We ran DFT (r2SCAN) on CaLaON in P4/mmm and found that its electron effective mass in the ab plane is 0.29 m_0 and its electron effective mass along [001] is 1.6 m_0.
When demicheleite-(Br) (bismuth sulfobromide) is calculated with r2SCAN+rVV10, the electron effective mass along b is 0.27 m_0, the electron effective mass along [001] is 0.63 m_0 and the electron effective mass along [100] is 1.4 m_0.
We ran DFT (r2SCAN) on CsCoHfS₃ in P2₁/m and found that its electron effective mass along b is 0.32 m_0, its electron effective mass m* along a direction tilted 10° from the reciprocal axis a* is 1.3 m_0 and its electron effective mass at 10° from the c axis is 3.8 m_0.
When AgBiSBr2 in Cmcm is calculated with r2SCAN+rVV10, the electron effective mass along [100] is 0.18 m_0, the electron effective mass along [001] is 0.32 m_0 and the electron effective mass along b is 3.1 m_0.
We ran r2SCAN+rVV10 on Na₂AgSbCl₆ in R3 and found that its electron effective mass in the ab plane is 1.2 m_0 and its electron effective mass along [001] is 0.65 m_0.
We ran r2SCAN+U on Ba₅Fe₃W₂O₁₅ in C2/m and found that its electron effective mass along b is 0.92 m_0.
We ran DFT (r2SCAN) on CsAl₃P₆O₂₀ in Aea2 and found that its electron effective mass along b is 0.52 m_0, its electron effective mass along [001] is 0.53 m_0 and its electron effective mass along [100] is 0.53 m_0.
When PbBi₆PtI₁₂ in R3̄ is calculated with r2SCAN+rVV10, the electron effective mass in the ab plane is 1.0 m_0 and the electron effective mass along [001] is 0.68 m_0.
When C₁₃H₁₈N₂OS in Cc is calculated with r2SCAN+rVV10, the electron effective mass m_e* at 9° from the (001) normal is 7.3 m_0, the electron effective mass along b is 25 m_0 and the electron m* at 9° relative to the a axis is 38 m_0.
We ran DFT (r2SCAN) on Ba3Ho2Cu2PtO10 in C2/m and found that its electron effective mass along [100] is 16 m_0 and its electron effective mass along b is 18 m_0.
When RbK₂BAs₂ in C2/c is calculated with r2SCAN+rVV10, the electron effective mass m_e* at 4° from the (001) normal is 0.53 m_0, the electron effective mass along b is 0.58 m_0 and the electron m* at 4° relative to the a axis is 0.60 m_0.
We ran r2SCAN+rVV10 on C₁₆H₂₀N₂O₂ in P1 and found that its electron mass 2° off the [110] direction is 4.1 m_0 and its electron mass 8° off the [101] direction is 29 m_0.